Simulation summary

According to DFT (PBEsol), NaCl-type ZnS (remark: doubtful) has an average DOS within approximately ±0.4 eV of the Fermi level of 0.130 states/eV per atom.
At the GLLB-SC level, Si5GeC6 (#157) shows a calculated Eg of 3.9 eV.
According to PBE+D3, ordered In0.5Al1.5O3 (#146) has a hole effective mass (harmonic mean over directions) of 2.101 m_0.
Experimentally, InS (Pnnm) has a density of 5.18 g/cm³. According to PBE+D3(BJ), InS (#194) has a unit-cell edge length a of 3.869 Å, a length of lattice vector c of 16.12 Å, a ρ of 4.667 g/cc, a mean nearest-neighbor separation of 2.528 Å and a mean layer spacing of 8.061 Å.
According to DFT (PBEsol), a neutral Nb self-interstitial in ordered Ta1.5Nb0.5O5 (#38) (calculated in a cell of 28 atoms) has a total magnetic moment per cell of 1 μ_B and a largest on-site spin moment of 0.519 μ_B.
According to DFT (PBEsol), a neutral Ti vacancy in Hf2TiC3 (#164) (24-atom cell, μi = μi(pure element)) has a formation energy of 9.4 eV.
Experiment gives NiSi (Pnma) a work function of 4.84 eV (approximate value). According to DFT (r2SCAN), the (001) surface plane of B20 NiSi (#198) (6.7 Å thick film) has a work function φ of 4.7 eV.
At the MACE-MPA-0 (machine-learned potential) level, ordered Ga0.8Al0.2Sb0.2As0.8 (#8) shows a polycrystalline longitudinal sound velocity of 4.538 km s⁻¹, a polycrystalline transverse sound velocity of 2.486 km s⁻¹ and a Debye temperature (elastic) of 283.4 K.
At the DFT (PBEsol) level, the (010) surface plane of TiIrO4 (#14) (9.7 Å thick film) shows a mean nearest-neighbor separation of 1.899 Å, a film thickness measured between the outermost atomic centers of 9.002 Å and a minimum interatomic distance of 1.816 Å.
At the RPBE level, the (11-20) surface of TaNbC2 (P-6m2) (4.5 Å film) (remark: doubtful: it includes the strain energy of another functional's geometry) shows a surface energy of 2.5 J/m^2.
According to DFT (PBEsol), the (110) surface plane of K2RbCl3 (#139) (9.5 Å thick film) has a surface energy of 0.1 J/m^2.
At the DFT (PBEsol) level, the (100) surface of Ti2IrNiSi2 (Pmn21) (3.7 Å film) shows an average DOS within approximately ±0.2 eV of the Fermi level of 1.016 states/eV per atom.
According to PET-OMat-S (machine-learned potential), the (001) surface plane of tetragonal rutile VO2 (4.2 Å thick film) has a surface energy of 1.7 J/m^2.
According to DFT (r2SCAN), a neutral Zr vacancy in Zr2Ir (#140) (Zr-rich environment, 24 atoms per supercell) has a formation energy of 3.0 eV.
According to DFT (PBE), a neutral As vacancy (next to 2 Al and 2 In) in In3Al3As5Sb (#8) (calculated in a cell of 36 atoms) (remark: doubtful) has a total magnetic moment per cell of 0.169 μ_B and a largest on-site spin moment of 0.017 μ_B.
According to vdW-DF2, a neutral S vacancy (site 1 of 3) in Hf3TiS8 (P2/m) (24-atom cell) has a total magnetic moment per cell of 1.998 μ_B and a largest on-site spin moment of 0.661 μ_B.